Calculated properties

crystal; system; theory; remark; W 4f7/2 BE (vs. E_F, one-point calibration to experiment) [eV]; W 4f7/2 binding energy shift relative to the substrate peak [eV]; W 4f7/2 initial-state shift vs. the substrate line [eV]; relaxation contribution to the W 4f7/2 chemical shift with respect to the substrate peak [eV]
pristine W(110); "surface W atom (bonded to 2 H and 10 W; level with the adsorbate-free surface's top heavy atom) beside reacted H2 (split into 2 × H (on W)), adsorbed at an areal density of 0.88/nm²"; r2SCAN ΔSCF on r2SCAN+rVV10 geometries; "its lab check passed, but had no case like this; other products may be lower"; 31.24; -0.15; -0.04; -0.11